DFT results

tetragonal Al2PdNi3Ti2 (P-4m2, #115) | r²SCAN | number of electrons in occupied 3d states per Ti atom: 2.9 | band center ε_3d − E_F of occupied Ti states: -2.55 eV | number of electrons in occupied 3d states per Ni atom: 8.9 | band center ε_3d − E_F of occupied Ni states: -2.32 eV | number of electrons in occupied 4d states per Pd atom: 9.2 | band center ε_4d − E_F of occupied Pd states: -4.38 eV
trigonal Ga2ZnSc3 (P-3m1, #164) | r²SCAN | Im ε_inter at ħω = 0.5 eV: 7.5 | Im ε_inter at ħω = 0.75 eV: 8.6 | Im ε_inter at ħω = 1 eV: 13 | Im ε_inter at ħω = 1.25 eV: 27 | Im ε_inter at ħω = 1.5 eV: 33 | Im ε_inter at ħω = 2 eV: 26